Simulation summary

Pt4ZnCd2Al (space group Fmm2)
functional: DFT (r2SCAN)
mean atomic volume: 15.7 Å³/atom

NaYCoWO6 (space group P21), neutral Y vacancy, 40-atom cell
functional: HISS
remark: doubtful
theoretical maximum bandgap in the neighbourhood of the Fermi energy: 2.395 eV

BaFe2H6, (10-11) film, about 9 Å thick (on the ordered crystal's own axes)
functional: vdW-DF-cx
theoretical bandgap: 0.00 eV

tetragonal Si4CSn2Ge (space group P-4m2, No. 115)
functional: DFT (r2SCAN)
density of states within about 0.4 eV of the Fermi energy: 0.205 states/eV per atom
alloy formation enthalpy from the P-4m2 parent compounds Si4CGe3 and Si4CSn3: 29.96 meV/atom

Al2AsBi (space group I-42d), (110) surface, 6.4 Å film
functional: HSE12+SOC
theoretical smallest direct gap: 0.597 eV

cubic HfTiCr4 (space group F-43m, No. 216), neutral Cr_Hf defect, 24-atom cell, from the pure elements
functional: DFT-PBEsol
E_f: 1.33 eV

tetragonal Ru4CuAl5 (space group P4/mmm, No. 123), (101)-oriented surface, 11.8 Å film
functional: DFT-PBEsol
E_surf: 2.81 J m-2

tetragonal Li2AcBS4 (space group I-42m, No. 121), La_Ac defect, 1 in 4
functional: TASK
theoretical maximum bandgap in the neighbourhood of the Fermi energy: 2.942 eV
theoretical E_LUMO − E_HOMO: 2.942 eV

trigonal MgBeZnTe3 (space group P3m1, No. 156), (11-20)-oriented surface, 8.5 Å film
functional: hybrid DFT (HSE06)
E_surf: 0.25 J m-2

cubic Ba2Au (space group Fd-3m, No. 227), (001)-oriented surface, 9.9 Å film
functional: DFT (r2SCAN)
E_surf: 0.35 J m-2

tetragonal ScPd9Ag2 (space group P4/mmm, No. 123), neutral V_Ag defect, 24-atom cell
functional: HSE12s
density of states within about 0.4 eV of the Fermi energy: 0.598 states/eV per atom

TiRh3 (space group Pm-3m), Ru substituting for Ti, 1 in 8
functional: SevenNet-0 (machine-learned potential)
ΔE_sub: 3.07 eV

CuClI (space group C2/m)
functional: rev-vdW-DF2
mean atomic volume: 25.9 Å³/atom

MgMn2Rh3 (space group P4/mmm)
functional: DFT-PBEsol
formation energy per atom: -0.20 eV atom⁻¹

YIrO4 (space group P21/c), P substituting for O (site 1 of 4), 1 in 32
functional: DFT (r2SCAN)
density of states within about 0.4 eV of the Fermi energy: 0.501 states/eV per atom

Hf4S3Se3Te2 (space group Cm)
functional: rVV10
remark: doubtful
density of states within about 0.4 eV of the Fermi energy: 0.200 states/eV per atom

Ba2Pt4NiGe3 (space group P-4m2), neutral Ge vacancy (5-fold site), 30-atom cell
functional: DFT (r2SCAN)
density of states within about 0.4 eV of the Fermi energy: 0.703 states/eV per atom

trigonal InAlPSb (space group P3m1, No. 156), Sn_Sb defect (next to 1 Al and 3 In), 1 in 18
functional: DFT (r2SCAN)
remark: doubtful
ΔE_sub: 0.62 eV

trigonal TlMnAsI6 (space group P312, No. 149), (11-20)-oriented surface, 7.3 Å film
functional: PBEsol+DMFT
largest paramagnetic-state d-shell local moment at long times: 4.831 μ_B
max. d-shell μ_inst: 4.848 μ_B

rhombohedral LaAgSeTe (space group R-3m, No. 166)
functional: DFT-PBEsol
theoretical smallest direct gap: 1.238 eV

monoclinic Pt2Ni8Ga (space group C2/m, No. 12), (001)-oriented surface, 10.9 Å film
functional: DFT-PBEsol
E_surf: 2.72 J m-2

Cs2PbSbH (space group P21/m), (010) surface, 9.3 Å film
functional: DFT (r2SCAN)
slab thickness d between the centres of the outermost atoms: 7.982 Å
minimum nearest-neighbour distance: 1.928 Å

orthorhombic Fe2CoPtB2 (space group Fmm2, No. 42)
functional: HISS
remark: doubtful: the run may have ended in a false, metastable or unconverged electronic or spin state
density of states within about 0.2 eV of the Fermi energy: 0.230 states/eV per atom
spin polarization near the Fermi level: -35.03 %
highest spin moment of any atom: 2.853 μ_B

Ca5Ag (space group P4/mmm), (110) surface, 8.0 Å film
functional: r2SCAN+SOC
workfunction: 2.80 eV

monoclinic Cd4SnS4Se (space group Cm, No. 8), neutral V_S defect (site 3 of 4), 30-atom cell, from the pure elements
functional: DFT (r2SCAN)
E_f: 3.27 eV

ScZnVO4 (space group Imma), S substituting for O (next to 2 Sc, 1 V and 1 Zn), 1 in 16
functional: DFT-PBEsol
density of states within about 0.4 eV of the Fermi energy: 0.323 states/eV per atom
spin polarization near the Fermi level: 92.13 %
net spin magnetic moment per cell: 7.993 μ_B
highest spin moment of any atom: 1.603 μ_B

double perovskite LiLa2NbO6, (010)-oriented surface, 5.8 Å film
functional: hybrid DFT (HSE06)
E_surf: 0.96 J m-2

CaFe2SiP, (100) film, about 8 Å thick
functional: DFT (r2SCAN)
density of states within about 0.2 eV of the Fermi energy: 0.431 states/eV per atom
spin polarization near the Fermi level: -14.15 %
highest spin moment of any atom: 2.512 μ_B

NiAs-type PtSn (space group P63/mmc, No. 194), tin-site vanadium, 1 in 16
functional: DFT-PBEsol
ΔE_sub: 1.80 eV

thenardite-type Cd2SiO4, (001)-oriented surface, 11.8 Å film
functional: hybrid DFT (HSE06)
theoretical bandgap: 2.89 eV

calcium titanate-type MgAl2O4, aluminum-site vanadium, 1 in 12
functional: hybrid DFT (HSE06)
lattice parameter a: 2.785 Å
cell parameter along the b axis: 9.192 Å
cell length c: 9.394 Å
doped-site bond distance d_avg, averaged over the 6 nearest neighbours: 1.992 Å
relative change in volume per atom: 1.194 %

hexagonal Y3NiLi2Al3 (space group P-62m, No. 189)
functional: DFT-PBEsol
theoretical bandgap: 0.00 eV